Computed values

Ruthenium diffusion by exchange with a vacancy in cubic HfC [Fm3̄m] (substituting for Hf, as a complex with a vacant Hf site) was studied in r2SCAN (remark: not checked against measurements), where its Eb(solute–vacancy), with Eb > 0 for attraction equals 1.11 eV. Fe migration by the vacancy mechanism in OsAl [Pm-3m] (on Al's site, paired with a vacancy of Al) was studied in optB86b-vdW on r2SCAN geometries (remark: not checked against measurements; in the lowest pair an atom of Os has filled the Al vacancy and left its own site empty), where its Eb(solute–vacancy), with Eb > 0 for attraction equals 0.01 eV. Within r2SCAN, La migration by the vacancy mechanism in Ru2Al3 [I4/mmm] (on Al's site, paired with a vacancy of Al) (remark: not checked against measurements) is found to have an Eb(solute–vacancy), with Eb > 0 for attraction of 1.71 eV. Palladium diffusion by exchange with a vacancy in trigonal Ta₂C [P3̄m1] (substituting for Ta, as a complex with a vacant Ta site) was studied in r2SCAN (remark: not checked against measurements), where its Eb(solute–vacancy), with Eb > 0 for attraction equals 0.86 eV. Within optB86b-vdW on r2SCAN geometries, gallium diffusion by exchange with a vacancy in tetragonal NbAl₃ [I4/mmm] (substituting for Al, as a complex with a vacant Al site) (remark: not checked against measurements) is found to have an Eb(solute–vacancy), with Eb > 0 for attraction of -0.01 eV. Tungsten diffusion by exchange with a vacancy in cubic Mo₃Al [Pm3̄n] (substituting for Mo, as a complex with a vacant Mo site) was studied in PBEsol on r2SCAN geometries (remark: not checked against measurements), where its Eb(solute–vacancy), with Eb > 0 for attraction equals 0.01 eV. Niobium diffusion by exchange with a vacancy in orthorhombic MoN [Pnma] (substituting for Mo, with an Mo vacancy partner, cell setting b < c < a) was studied in optB86b-vdW on r2SCAN geometries (remark: not checked against measurements; the perfect host can distort, which makes this less sure), where its Eb(solute–vacancy), with Eb > 0 for attraction equals 0.17 eV. Iron diffusion by exchange with a vacancy in hexagonal Ti₃SiC₂ [P6₃/mmc] (substituting for Si, as a complex with a vacant Si site) was studied in RPBE on r2SCAN geometries (remark: not checked against measurements), where its Eb(solute–vacancy), with Eb > 0 for attraction equals 0.00 eV. Within PBEsol on r2SCAN geometries, silver diffusion by exchange with a vacancy in hexagonal MoC [P6̄m2] (substituting for C, as a complex with a vacant C site) (remark: not checked against measurements; the host rearranges differently round the pair and the lone vacancy) is found to have an Eb(solute–vacancy), with Eb > 0 for attraction of 0.68 eV. Calcium diffusion by exchange with a vacancy in hexagonal NbB₂ [P6/mmm] (substituting for Nb, as a complex with a vacant Nb site) was studied in r2SCAN (remark: not checked against measurements; the ideal crystal is unstable in this method), where its Eb(solute–vacancy), with Eb > 0 for attraction equals 0.04 eV. Y migration by the vacancy mechanism in RhAl [Pm-3m] (on Rh's site, paired with a vacancy of Rh) was studied in r2SCAN (remark: not checked against measurements; may not be converged with the cell's size), where its Eb(solute–vacancy), with Eb > 0 for attraction equals 0.38 eV. Rhenium diffusion by exchange with a vacancy in hexagonal Ta₂AlC [P6₃/mmc] (substituting for Al, as a complex with a vacant Al site) was studied in r2SCAN (remark: not checked against measurements), where its Eb(solute–vacancy), with Eb > 0 for attraction equals 0.06 eV. Within RPBE on r2SCAN geometries, tungsten diffusion by exchange with a vacancy in cubic ScAl [Pm3̄m] (substituting for Al, as a complex with a vacant Al site) (remark: not checked against measurements) is found to have an Eb(solute–vacancy), with Eb > 0 for attraction of -0.13 eV. Within optB86b-vdW on r2SCAN geometries, platinum diffusion by exchange with a vacancy in orthorhombic RhSi [Pnma] (Rh sublattice, paired with V_Rh, lattice parameters b < a < c) (remark: not checked against measurements) is found to have an Eb(solute–vacancy), with Eb > 0 for attraction of 0.17 eV. Lanthanum diffusion by exchange with a vacancy in cubic W [Im3̄m] (substituting for W, as a complex with a vacant W site) was studied in optB86b-vdW on r2SCAN geometries (remark: not checked against measurements; may not be converged with the cell's size), where its Eb(solute–vacancy), with Eb > 0 for attraction equals 1.39 eV. Within RPBE on r2SCAN geometries, indium diffusion by exchange with a vacancy in orthorhombic ZrSi₂ [Cmcm] (on Si's site, paired with a Si vacancy, axes c < a < b) (remark: not checked against measurements) is found to have an Eb(solute–vacancy), with Eb > 0 for attraction of -0.07 eV.